DFT results

| compound | space group | functional | result |
|---|---|---|---|
| Mg2NiO3 | C2/m, #12 | DFT-r2SCAN | Wulff shape elongation 1; equilibrium morphology flatness 1.005; percentage of total facet area from the dominant form in the equilibrium morphology 67 %; mean specific surface energy of the Wulff polyhedron 1.11 J m⁻²; 5 nm particle formation energy -2.278 eV atom⁻¹; sphericity Ψ of the equilibrium particle shape 0.81 |
| Zr2CTe | R3m, #160 | DFT-r2SCAN | Wulff shape elongation 1; equilibrium morphology flatness 1.448; percentage of total facet area from the dominant form in the equilibrium morphology 33 %; mean specific surface energy of the Wulff polyhedron 1.28 J m⁻²; 5 nm particle formation energy -0.842 eV atom⁻¹; sphericity Ψ of the equilibrium particle shape 0.92 |
| AgUF6 | P42/mcm, #132 | DFT-r2SCAN | Wulff shape elongation 1; equilibrium morphology flatness 1.35; mean specific surface energy of the Wulff polyhedron 0.17 J m⁻²; 5 nm particle formation energy -3.157 eV atom⁻¹; sphericity Ψ of the equilibrium particle shape 0.886 |
| Ti10Ga3Sb3 | P-62m | r2SCAN+rVV10 | Wulff shape elongation 1; equilibrium morphology flatness 1.11; percentage of total facet area from the dominant form in the equilibrium morphology 29 %; mean specific surface energy of the Wulff polyhedron 1.93 J m⁻²; 5 nm particle formation energy -0.301 eV atom⁻¹; sphericity Ψ of the equilibrium particle shape 0.97 |
| Ca5ZnO6 | C2/m, #12 | DFT-r2SCAN | Wulff shape elongation 1.01; equilibrium morphology flatness 1.001; percentage of total facet area from the dominant form in the equilibrium morphology 67 %; mean specific surface energy of the Wulff polyhedron 0.74 J m⁻²; 5 nm particle formation energy -2.807 eV atom⁻¹; sphericity Ψ of the equilibrium particle shape 0.81 |
| HfVMo | Imma, #74 | DFT-r2SCAN | Wulff shape elongation 1; equilibrium morphology flatness 1.01; mean specific surface energy of the Wulff polyhedron 2.619 J m⁻²; 5 nm particle formation energy 0.202 eV atom⁻¹; sphericity Ψ of the equilibrium particle shape 0.97 |
| SrLaCuS3 | Pnma, #62 | DFT-r2SCAN | Wulff shape elongation 1.04; equilibrium morphology flatness 1.24; percentage of total facet area from the dominant form in the equilibrium morphology 51 %; mean specific surface energy of the Wulff polyhedron 0.595 J m⁻²; 5 nm particle formation energy -1.868 eV atom⁻¹; sphericity Ψ of the equilibrium particle shape 0.89 |
| HfMn2 | P63/mmc, #194 | DFT-r2SCAN | Wulff shape elongation 1.12; equilibrium morphology flatness 1; percentage of total facet area from the dominant form in the equilibrium morphology 43 %; mean specific surface energy of the Wulff polyhedron 2.162 J m⁻²; 5 nm particle formation energy 0.073 eV atom⁻¹; sphericity Ψ of the equilibrium particle shape 0.97 |
| Tl3NbSe4 | I-43m, #217 | r2SCAN+rVV10 | Wulff shape elongation 1; equilibrium morphology flatness 1; percentage of total facet area from the dominant form in the equilibrium morphology 89 %; mean specific surface energy of the Wulff polyhedron 0.263 J m⁻²; 5 nm particle formation energy -0.612 eV atom⁻¹; sphericity Ψ of the equilibrium particle shape 0.93 |
| Ba3CrO5 | I4/mcm, #140 | DFT-r2SCAN | Wulff shape elongation 1.13; equilibrium morphology flatness 1; percentage of total facet area from the dominant form in the equilibrium morphology 46 %; mean specific surface energy of the Wulff polyhedron 0.74 J m⁻²; 5 nm particle formation energy -2.685 eV atom⁻¹; sphericity Ψ of the equilibrium particle shape 0.931 |
| hexagonal FeInO3 | - | DFT-r2SCAN | Wulff shape elongation 1.015; equilibrium morphology flatness 1; percentage of total facet area from the dominant form in the equilibrium morphology 40 %; mean specific surface energy of the Wulff polyhedron 1.33 J m⁻²; 5 nm particle formation energy -1.633 eV atom⁻¹; sphericity Ψ of the equilibrium particle shape 0.95 |
| Y12Ni6In | Im-3, #204 | r2SCAN+rVV10 | Wulff shape elongation 1; equilibrium morphology flatness 1; mean specific surface energy of the Wulff polyhedron 1.36 J m⁻²; 5 nm particle formation energy -0.090 eV atom⁻¹; sphericity Ψ of the equilibrium particle shape 0.98; contribution of {100} to the surface area of the equilibrium crystal shape (ECS) 10.5 % |
| Zr5CuIn3 | P-62m, #189 | DFT-r2SCAN | Wulff shape elongation 1.1; equilibrium morphology flatness 1; percentage of total facet area from the dominant form in the equilibrium morphology 38 %; mean specific surface energy of the Wulff polyhedron 1.59 J m⁻²; 5 nm particle formation energy -0.067 eV atom⁻¹; sphericity Ψ of the equilibrium particle shape 0.96 |
| Sc5Hf5Ge6 | Amm2, #38 | DFT-r2SCAN | Wulff shape elongation 1.02; equilibrium morphology flatness 1.22; mean specific surface energy of the Wulff polyhedron 1.65 J m⁻²; 5 nm particle formation energy -0.557 eV atom⁻¹; sphericity Ψ of the equilibrium particle shape 0.95 |
| Ag3CdF6 | P21/c, #14 | r2SCAN+rVV10 | Wulff shape elongation 1.012; equilibrium morphology flatness 1.16; percentage of total facet area from the dominant form in the equilibrium morphology 25 %; mean specific surface energy of the Wulff polyhedron 0.57 J m⁻²; 5 nm particle formation energy -1.522 eV atom⁻¹ |
| Nb3Si2 | P4/mbm | r2SCAN+rVV10 | Wulff shape elongation 1; equilibrium morphology flatness 1.01; percentage of total facet area from the dominant form in the equilibrium morphology 46 %; mean specific surface energy of the Wulff polyhedron 2.486 J m⁻²; 5 nm particle formation energy -0.412 eV atom⁻¹; sphericity Ψ of the equilibrium particle shape 0.96 |
| barite-type lead sulfate | - | DFT-r2SCAN | Wulff shape elongation 1.14; equilibrium morphology flatness 1.08; percentage of total facet area from the dominant form in the equilibrium morphology 38 %; mean specific surface energy of the Wulff polyhedron 0.32 J m⁻²; 5 nm particle formation energy -1.552 eV atom⁻¹; sphericity Ψ of the equilibrium particle shape 0.911 |
| Dion–Jacobson CsBa2Ta3O10 | - | DFT-r2SCAN | Wulff shape elongation 1; equilibrium morphology flatness 3.46; percentage of total facet area from the dominant form in the equilibrium morphology 64 %; mean specific surface energy of the Wulff polyhedron 0.52 J m⁻²; 5 nm particle formation energy -3.085 eV atom⁻¹; sphericity Ψ of the equilibrium particle shape 0.70 |
| Ti4SnSb | I4mm, #107 | DFT-r2SCAN | Wulff shape elongation 1; equilibrium morphology flatness 1.312; percentage of total facet area from the dominant form in the equilibrium morphology 42 %; mean specific surface energy of the Wulff polyhedron 1.28 J m⁻²; 5 nm particle formation energy -0.243 eV atom⁻¹; sphericity Ψ of the equilibrium particle shape 0.90 |
| Hf3ZnN | Cmcm, #63 | DFT-r2SCAN | Wulff shape elongation 1.02; equilibrium morphology flatness 1.05; percentage of total facet area from the dominant form in the equilibrium morphology 31 %; mean specific surface energy of the Wulff polyhedron 2.126 J m⁻²; 5 nm particle formation energy -0.706 eV atom⁻¹; sphericity Ψ of the equilibrium particle shape 0.95 |
| C49 hafnium digermanide | - | DFT-r2SCAN | Wulff shape elongation 1.07; equilibrium morphology flatness 1.22; percentage of total facet area from the dominant form in the equilibrium morphology 29 %; mean specific surface energy of the Wulff polyhedron 1.19 J m⁻²; 5 nm particle formation energy -0.311 eV atom⁻¹; sphericity Ψ of the equilibrium particle shape 0.94 |
| Mo8Cr | I4/mmm, #139 | DFT-r2SCAN | Wulff shape elongation 1; equilibrium morphology flatness 1.02; mean specific surface energy of the Wulff polyhedron 3.05 J m⁻²; 5 nm particle formation energy 0.430 eV atom⁻¹ |
| HgTi6N4 | Cmcm, #63 | r2SCAN+rVV10 | Wulff shape elongation 1.11; equilibrium morphology flatness 1.019; mean specific surface energy of the Wulff polyhedron 2.03 J m⁻²; 5 nm particle formation energy -1.328 eV atom⁻¹ |
| SrGa2As2 | P2/m, #10 | r2SCAN+rVV10 | Wulff shape elongation 1.12; equilibrium morphology flatness 1.078; percentage of total facet area from the dominant form in the equilibrium morphology 67 %; mean specific surface energy of the Wulff polyhedron 0.62 J m⁻²; 5 nm particle formation energy -0.651 eV atom⁻¹; sphericity Ψ of the equilibrium particle shape 0.80 |